Calculated properties

[r²SCAN+rVV10] PdBa₈O₂ [C2/m, no. 12]: elastic constant C44 = 7.5 GPa, elastic constant C55 = 5.7 GPa, elastic constant C66 = 8.4 GPa, elastic constant C15 = -0.6 GPa, elastic constant C25 = -0.4 GPa, elastic constant C35 = 2.0 GPa
[DFT (r2SCAN)] Hf₃ScY₂N₆ [C2/m, no. 12]: elastic constant C46 = -5.3 GPa
[DFT (r2SCAN)] BaCaRh2In4 [Amm2]: elastic constant C44 = 25.9 GPa, elastic constant C55 = 31.3 GPa, elastic constant C66 = 53.7 GPa
[DFT (r2SCAN)] ZnPdYGe₂ [I-4m2, no. 119]: elastic constant C11 = 173 GPa, elastic constant C12 = 62.2 GPa, elastic constant C13 = 80.6 GPa, elastic constant C33 = 188 GPa, elastic constant C44 = 54.6 GPa, elastic constant C66 = 38.6 GPa
[DFT (r2SCAN)] alpha-stannous fluoride [C2/c, no. 15]: elastic constant C44 = 18.8 GPa, elastic constant C55 = 23.1 GPa, elastic constant C66 = 16.5 GPa, elastic constant C15 = 3.2 GPa, elastic constant C25 = 5.2 GPa, elastic constant C35 = -5.0 GPa
[DFT (r2SCAN)] AlY₂Ge₆ [C2/m, no. 12]: elastic constant C44 = 52.8 GPa, elastic constant C55 = 47.8 GPa, elastic constant C66 = 43.4 GPa, elastic constant C15 = 2.2 GPa, elastic constant C25 = -3.1 GPa, elastic constant C35 = 3.0 GPa
[DFT (r2SCAN)] IrY₆Se₅ [C2/m, no. 12]: elastic constant C46 = 9.3 GPa
[DFT (r2SCAN)] RhRu₂Ti₃ [P4/mmm, no. 123]: elastic constant C11 = 364 GPa, elastic constant C12 = 161 GPa, elastic constant C13 = 142 GPa, elastic constant C33 = 386 GPa, elastic constant C44 = 83.0 GPa, elastic constant C66 = 84.0 GPa
[DFT (r2SCAN)] SnInSc [Cmcm, no. 63]: elastic constant C44 = 29.1 GPa, elastic constant C55 = 66.4 GPa, elastic constant C66 = 42.7 GPa
[r²SCAN+rVV10] LiNO₂·H₂O [P2₁/c, no. 14]: elastic constant C11 = 39.2 GPa, elastic constant C12 = 12.0 GPa, elastic constant C13 = 10.8 GPa, elastic constant C22 = 61.7 GPa, elastic constant C23 = 14.5 GPa, elastic constant C33 = 65.9 GPa
[DFT (r2SCAN)] Sn₄In₃Ca₂ [C2/m, no. 12]: elastic constant C44 = 17.3 GPa, elastic constant C55 = 19.5 GPa, elastic constant C66 = 26.5 GPa, elastic constant C15 = -3.7 GPa, elastic constant C25 = -3.8 GPa, elastic constant C35 = -1.2 GPa
[DFT (r2SCAN)] CuIn2SeS3 [P1]: elastic constant C45 = -0.4 GPa, elastic constant C46 = -0.2 GPa, elastic constant C56 = -0.7 GPa
[DFT (r2SCAN)] PtCuZn2 [Pmmn]: elastic constant C11 = 249 GPa, elastic constant C12 = 114 GPa, elastic constant C13 = 112 GPa, elastic constant C22 = 219 GPa, elastic constant C23 = 143 GPa, elastic constant C33 = 226 GPa
[DFT (r2SCAN)] AgPt₂Sc [P4/mmm, no. 123]: elastic constant C11 = 240 GPa, elastic constant C12 = 138 GPa, elastic constant C13 = 140 GPa, elastic constant C33 = 260 GPa, elastic constant C44 = 85.3 GPa, elastic constant C66 = 92.6 GPa
[DFT (r2SCAN)] La2MgRh4Sb3 [P-4m2]: elastic constant C11 = 171 GPa, elastic constant C12 = 67.8 GPa, elastic constant C13 = 111 GPa, elastic constant C33 = 154 GPa, elastic constant C44 = 40.8 GPa, elastic constant C66 = 25.4 GPa
[DFT (r2SCAN)] CoSbAs [P2₁/c, no. 14]: elastic constant C11 = 255 GPa, elastic constant C12 = 52.6 GPa, elastic constant C13 = 64.4 GPa, elastic constant C22 = 289 GPa, elastic constant C23 = 47.5 GPa, elastic constant C33 = 248 GPa
[DFT (r2SCAN)] Zn₈Rh₄Sc [I4/mmm, no. 139]: elastic constant C11 = 240 GPa, elastic constant C12 = 54.9 GPa, elastic constant C13 = 84.5 GPa, elastic constant C33 = 245 GPa, elastic constant C44 = 67.7 GPa, elastic constant C66 = 22.5 GPa
[r²SCAN+rVV10] PtSe2 [Pbca]: elastic constant C11 = 158 GPa, elastic constant C12 = 20.3 GPa, elastic constant C13 = 26.3 GPa, elastic constant C22 = 212 GPa, elastic constant C23 = 18.5 GPa, elastic constant C33 = 31.4 GPa
[DFT (r2SCAN)] MgRuGe2 [Cmcm]: elastic constant C44 = 75.5 GPa, elastic constant C55 = 110 GPa, elastic constant C66 = 62.0 GPa
[r²SCAN+rVV10] Mo₂RuTe₄ [P-1, no. 2]: elastic constant C44 = 13.7 GPa, elastic constant C55 = 16.1 GPa, elastic constant C66 = 18.2 GPa, elastic constant C14 = 1.7 GPa, elastic constant C15 = 1.1 GPa, elastic constant C16 = -0.2 GPa
[r²SCAN+rVV10] Au₂BaGeTe₂S₂ [C2, no. 5]: elastic constant C11 = 46.2 GPa, elastic constant C12 = 21.3 GPa, elastic constant C13 = 25.5 GPa, elastic constant C22 = 41.1 GPa, elastic constant C23 = 19.7 GPa, elastic constant C33 = 64.3 GPa
[DFT (r2SCAN)] Ni₅Sr₂B₄ [C2/m, no. 12]: elastic constant C46 = -14.6 GPa
[DFT (r2SCAN)] Nb₅Ba₅O₁₄ [P2/m, no. 10]: elastic constant C44 = 79.3 GPa, elastic constant C55 = 89.3 GPa, elastic constant C66 = 87.1 GPa, elastic constant C15 = 34.8 GPa, elastic constant C25 = 9.2 GPa, elastic constant C35 = 13.3 GPa
[DFT (r2SCAN)] barium copper sulfur fluoride [P4/nmm, no. 129]: elastic constant C11 = 114 GPa, elastic constant C12 = 35.8 GPa, elastic constant C13 = 51.8 GPa, elastic constant C33 = 95.2 GPa, elastic constant C44 = 38.4 GPa, elastic constant C66 = 21.1 GPa
[DFT (r2SCAN)] Al₁₂Ca [I4/mmm, no. 139]: elastic constant C11 = 136 GPa, elastic constant C12 = 45.2 GPa, elastic constant C13 = 55.3 GPa, elastic constant C33 = 117 GPa, elastic constant C44 = 31.7 GPa, elastic constant C66 = 23.0 GPa
[DFT (r2SCAN)] SrGaO₄B [Pbam, no. 55] (remark: elastically unstable): elastic constant C11 = 108 GPa, elastic constant C12 = 77.7 GPa, elastic constant C13 = 56.9 GPa, elastic constant C22 = 109 GPa, elastic constant C23 = 60.9 GPa, elastic constant C33 = 150 GPa
[r²SCAN+U+rVV10] FeH₂C₈O₈F₁₂ [P-1, no. 2]: elastic constant C24 = -0.3 GPa, elastic constant C25 = -2.9 GPa, elastic constant C26 = -0.9 GPa, elastic constant C34 = -1.0 GPa, elastic constant C35 = 0.4 GPa, elastic constant C36 = -1.2 GPa
[DFT (r2SCAN)] Sn₄AuCo₂ [R-3m, no. 166]: elastic constant C11 = 168 GPa, elastic constant C12 = 86.9 GPa, elastic constant C13 = 74.9 GPa, elastic constant C33 = 200 GPa, elastic constant C44 = 55.5 GPa, elastic constant C14 = -9.0 GPa
[r²SCAN+U] Mo₄FeSr₅O₁₅ [P1, no. 1]: elastic constant C45 = -1.2 GPa, elastic constant C46 = 0.7 GPa, elastic constant C56 = -17.8 GPa
[DFT (r2SCAN)] Hf2VS4 [C2/m]: elastic constant C11 = 172 GPa, elastic constant C12 = 58.1 GPa, elastic constant C13 = 34.3 GPa, elastic constant C22 = 167 GPa, elastic constant C23 = 39.7 GPa, elastic constant C33 = 180 GPa
[DFT (r2SCAN)] Al₁₀Co₂La [Cmcm, no. 63]: elastic constant C44 = 73.3 GPa, elastic constant C55 = 82.5 GPa, elastic constant C66 = 74.1 GPa
[r²SCAN+rVV10] Bi₄Hg₃Sb₂ [P-1, no. 2]: elastic constant C44 = 9.2 GPa, elastic constant C55 = 3.6 GPa, elastic constant C66 = 4.6 GPa, elastic constant C14 = 0.4 GPa, elastic constant C15 = -1.0 GPa, elastic constant C16 = -0.5 GPa